Compound  Symmetry  Functional  Average DOS within approximately ±0.4 eV of the Fermi level [states/eV per atom]
MnP-type PdGe  Pnma  r2SCAN meta-GGA  0.260